{"compound": "a-Ga-Zn-O (cation ratio Ga:Zn = 1:2)", "system": "O atom (bonded to 1 Ga and 2 Zn; to 1 Ga and 3 Zn without the defect; 2.65 Å from the defect) at an O vacancy (charge 0; the missing O was bonded to 3 Ga; nearest metals Ga at 1.4 Å, Ga at 1.7 Å, Ga at 2.4 Å, Zn at 3.4 Å and Zn at 3.7 Å)", "method": "HSE06 on r²SCAN geometries", "remark": "such values missed their lab check; a learned potential made the glass; includes a lasting rearrangement of the glass", "quadrupole coupling C_Q of ¹⁷O [MHz]": 5.94}
{"compound": "a-In-Ga-O (cation ratio In:Ga = 1:5)", "system": "O atom (bonded to 2 In and 1 Ga; 2.59 Å from the defect) at an O vacancy with two H 3.9 and 4.1 Å away (charge 0; as two H on metals; the missing O was bonded to 3 Ga; the metals nearest to the vacant site are Ga at 2.1 Å, Ga at 2.1 Å, Ga at 2.8 Å, Ga at 2.9 Å and Ga at 2.9 Å)", "method": "DFT-r2SCAN", "remark": "such values missed their lab check; a learned potential made the glass; includes a lasting rearrangement of the glass", "quadrupole coupling C_Q of ¹⁷O [MHz]": 5.06, "field-gradient asymmetry η": 0.14}
{"compound": "amorphous Ga-Zn oxide (Ga:Zn = 1:5)", "system": "O atom (bonded to 4 Zn; 3.20 Å from the defect) at an O vacancy (charge +2; the missing O was bonded to 1 Ga and 3 Zn; nearest metals Zn at 2.0 Å, Zn at 2.4 Å, Zn at 2.6 Å, Ga at 2.6 Å and Zn at 3.0 Å)", "method": "LAK on r²SCAN geometries", "remark": "such values missed their lab check; a learned potential made the glass", "quadrupole coupling C_Q of ¹⁷O [MHz]": 2.26}
{"compound": "amorphous In-Ga-Zn oxide (In:Ga:Zn = 2:3:1)", "system": "O atom (neighbours Ga at 1.84 Å (which has 4 O), Ga at 1.86 Å (4 O), In at 2.14 Å (5 O); 2.4 Å from the defect) at interstitial H (charge -1; as H on metal; nearest metals Ga at 1.9 Å, In at 1.9 Å, Ga at 3.0 Å, Ga at 3.2 Å and Ga at 3.3 Å)", "method": "LAK on r²SCAN geometries", "remark": "such values missed their lab check; a learned potential made the glass; usually not the lowest form at this charge", "quadrupole coupling C_Q of ¹⁷O [MHz]": 5.24, "field-gradient asymmetry η": 0.43}